According to harmonic transition-state theory on optB88-vdW//rev-vdW-DF2, the elementary step SiH<sub>3</sub>SiH<sub>2</sub>SiH<sub>2</sub>* → SiH<sub>2</sub>SiH<sub>2</sub>* + SiH<sub>3</sub>* on CoSi(100) with mixed Co/Si termination (remark: the same calculation in rev-vdW-DF2 missed its lab check on barriers; an adsorbate has partly split) has a log10 k<sub>f</sub>(200 °C) in s⁻¹ of 8.6, a log10 k<sub>f</sub>(300 °C) in s⁻¹ of 9.3 and a log10 k<sub>f</sub>(400 °C) in s⁻¹ of 9.8.
At the ωB97X-D3(BJ) level, the vapor-phase ligand metathesis of AlH(CH<sub>3</sub>)<sub>2</sub> with SiCl<sub>4</sub> giving AlH(CH<sub>3</sub>)Cl and SiCl<sub>3</sub>CH<sub>3</sub> shows a ΔS‡ (298 K, 1 bar, singlet path, vs. separated reactants) of -185.7 J/(mol K) and a ZPVE term in the enthalpy barrier for the singlet channel with respect to infinitely separated reactants of 9.3 kJ/mol.